First-principles data

Q: What does DFT-PBEsol give for randomly placed Si atoms on Pd sites in Pd2Si (space group P-62m) (3.2 per 100 lattice sites, or 5% of the Pd sites) (remark: a cell changed shape, which a film might not allow)?
A: The d_min(Si–Si) is 2.35 Å, the minimum interatomic distance r_min for Si-Pd pairs is 2.32 Å and the d_min(Pd–Pd) is 2.72 Å.

Q: What does DFT-PBEsol give for a random distribution of Si on the Ni sublattice of Ni2Si (dinickel silicide) (space group Pnma, #62) (concentration 18% on the nickel sublattice, 12.0 per 100 sites overall) (remark: many defects may have changed form on relaxing; a cell changed shape, which a film might not allow)?
A: The d_min(Si–Si) is 2.35 Å, the minimum interatomic distance r_min for Si-Ni pairs is 2.21 Å and the d_min(Ni–Ni) is 2.40 Å.

Q: What does DFT-PBEsol give for a random distribution of Si on the Ta sublattice of TaN (tantalum nitride) (space group Fm-3m, #225) (concentration 6% on the tantalum sublattice, 2.9 per 100 sites overall) (remark: the perfect host distorts too)?
A: The d_min(Si–Si) is 2.78 Å, the minimum interatomic distance r_min for Si-Ta pairs is 2.82 Å, the minimum interatomic distance r_min for Si-N pairs is 1.72 Å, the d_min(Ta–Ta) is 2.76 Å, the minimum interatomic distance r_min for Ta-N pairs is 2.10 Å and the d_min(N–N) is 2.56 Å.